Calculated properties

Formula  Space group  Method  Remark  Result
Ba8Pd5Au  I-4  r2SCAN  metallic, and in good metals electrons carry most of the heat  ratio of bulk to shear moduli (K/G) 2.46; speed of sound (longitudinal) 2.53 km/s; shear wave velocity 1.30 km/s; average acoustic velocity 1.46 km/s; characteristic Debye temperature Θ 133 K; minimum lattice thermal conductivity 0.27 W/m-K
MgNb$_{2}$Se$_{4}$  C2/m  r2SCAN  -  bulk modulus under hydrostatic loading 73.8 GPa